La2Au5Al3 (Ibam, #72) by r2SCAN meta-GGA → real part of the dielectric constant at a wavelength of 633 nm -8.4, Im(ε) at 633 nm 11
Ba2AgAl4Si3 (P-4m2, #115) by r2SCAN meta-GGA → real part of the dielectric constant at a wavelength of 633 nm 1.5, Im(ε) at 633 nm 20
LiPd2Pb (Fm-3m, #225) by r2SCAN meta-GGA → real part of the dielectric constant at a wavelength of 633 nm -6.0, Im(ε) at 633 nm 5.2
MgIrCuIn (F-43m, #216) by r2SCAN meta-GGA → real part of the dielectric constant at a wavelength of 633 nm -6.8, Im(ε) at 633 nm 9.6
NiAl (R-3, #148) by r2SCAN meta-GGA → real part of the dielectric constant at a wavelength of 633 nm 1.7, Im(ε) at 633 nm 16
ScHfZnAl (F-43m, #216) by r2SCAN meta-GGA → real part of the dielectric constant at a wavelength of 633 nm -0.76, Im(ε) at 633 nm 25
VCoNiZn (F-43m, #216) by r2SCAN meta-GGA → real part of the dielectric constant at a wavelength of 633 nm 5.8, Im(ε) at 633 nm 33
Sm3Ga (Pm-3m, #221) by r2SCAN meta-GGA → real part of the dielectric constant at a wavelength of 633 nm -10, Im(ε) at 633 nm 30
CaMgAl (Imma, #74) by r2SCAN meta-GGA → real part of the dielectric constant at a wavelength of 633 nm -12, Im(ε) at 633 nm 15
TaNiRuZn (F-43m, #216) by r2SCAN meta-GGA → real part of the dielectric constant at a wavelength of 633 nm 11, Im(ε) at 633 nm 26
SrFeB (P4/nmm, #129) by r2SCAN+rVV10 → real part of the dielectric constant at a wavelength of 633 nm 2.5, Im(ε) at 633 nm 8.9
Ti4CSb2N (P-3m1, #164) by r2SCAN meta-GGA → real part of the dielectric constant at a wavelength of 633 nm -3.6, Im(ε) at 633 nm 19
Yb4Rh7As6 (Im-3m) by r2SCAN meta-GGA → real part of the dielectric constant at a wavelength of 633 nm 0.63, Im(ε) at 633 nm 17
ScRh6GeP3 (P-6, #174) by r2SCAN meta-GGA → real part of the dielectric constant at a wavelength of 633 nm 8.9, Im(ε) at 633 nm 22
Ti7NiC5 (Cmcm, #63) by r2SCAN meta-GGA → real part of the dielectric constant at a wavelength of 633 nm 4.9, Im(ε) at 633 nm 18
CaSn5 (Cmmm, #65) by r2SCAN meta-GGA → real part of the dielectric constant at a wavelength of 633 nm -21, Im(ε) at 633 nm 20
Sc5Pd6Al (Immm, #71) by r2SCAN meta-GGA → real part of the dielectric constant at a wavelength of 633 nm -4.1, Im(ε) at 633 nm 5.6
TaMo4 (I4/mmm) by r2SCAN meta-GGA → real part of the dielectric constant at a wavelength of 633 nm -1.4, Im(ε) at 633 nm 30
HgSn4Se8 (R-3m, #166) by r2SCAN+rVV10 → real part of the dielectric constant at a wavelength of 633 nm 8.7, Im(ε) at 633 nm 3.1
Ca2Cu5Au12 (R-3m, #166) by r2SCAN meta-GGA → real part of the dielectric constant at a wavelength of 633 nm -10, Im(ε) at 633 nm 8.4
ScMgPdPt (F-43m, #216) by r2SCAN meta-GGA → real part of the dielectric constant at a wavelength of 633 nm -9.0, Im(ε) at 633 nm 8.1
YZr2Ga2 (P4/mbm, #127) by r2SCAN meta-GGA → real part of the dielectric constant at a wavelength of 633 nm -1.4, Im(ε) at 633 nm 13
Y2Ni2Cu (C2/c, #15) by r2SCAN meta-GGA → real part of the dielectric constant at a wavelength of 633 nm -2.5, Im(ε) at 633 nm 19
Ca2AuZn2 (C2/m, #12) by r2SCAN meta-GGA → real part of the dielectric constant at a wavelength of 633 nm -11, Im(ε) at 633 nm 12